Computed values

r2SCAN predicts that MnFe₅Ir₂ (P4/mmm) has a gain of a non-collinear order over the lowest collinear one of 0.0 meV per magnetic atom, a gain of a non-collinear order with the crystal held of 0.0 meV per magnetic atom, a gain of a non-coplanar order over the lowest flat or collinear one of 0.0 meV per magnetic atom, a gain of the lowest order found, collinear or not, over the try's own of 0.0 meV per magnetic atom, a net moment per magnetic atom with spins free to turn of 1.83 μB and a magnetisation with spins free to turn of 1.25 T.
r2SCAN gives Mn₃B₄ (Immm) a gain of a non-collinear order over the lowest collinear one of 0.0 meV per magnetic atom, a gain of a non-collinear order with the crystal held of 0.0 meV per magnetic atom, a gain of a non-coplanar order over the lowest flat or collinear one of 0.0 meV per magnetic atom, a gain of the lowest order found, collinear or not, over the try's own of 0.0 meV per magnetic atom, a net moment per magnetic atom with spins free to turn of 2.35 μB and a magnetisation with spins free to turn of 1.44 T.
r2SCAN predicts that YMnGe (Pnma) has a gain of a non-collinear order over the lowest collinear one of 0.0 meV per magnetic atom, a gain of a non-collinear order with the crystal held of 0.0 meV per magnetic atom, a gain of a non-coplanar order over the lowest flat or collinear one of 0.0 meV per magnetic atom, a gain of the lowest order found, collinear or not, over the try's own of 0.0 meV per magnetic atom, a net moment per magnetic atom with spins free to turn of 0.00 μB and a magnetisation with spins free to turn of 0.00 T.